DFT results

Within vdW-DF3-opt2, Cd3Sb2Br6 (R-3m) is found to have a volume per atom of 30.0 Å³/atom.
LiSbTe2 (P-3m1) was studied in r²SCAN+rVV10, where its E_f equals -0.49 eV atom⁻¹.
Within r2SCAN, Sc3HfC2 (P3m1) is found to have a volumetric mass density of 5.43 g/cc, a signed distance to the hull of all other phases (positive above) of -6 meV/atom, a cohesive energy of 6.27 eV atom⁻¹ and a density of states at the Fermi energy of 0.24 per eV per atom.
The (100) surface plane of Fe7Ga (I4/mmm) was studied in r2SCAN, where its workfunction equals 4.76 eV.
Within r²SCAN+rVV10, the (111) surface plane of C15 LaIr2 is found to have a workfunction of 2.93 eV.
CsKYSc8Zr5N16 (P2/m) was studied in r2SCAN, where its volume per atom equals 12.9 Å³/atom.
Zr3Ru2Sn2 (I4/mmm) (no spin) was studied in r2SCAN, where its volume per atom equals 20.6 Å³/atom.
Within r2SCAN, NiTi9O15 (P-1) is found to have a shear modulus of 87 GPa and a Young's modulus of elasticity of 232 GPa.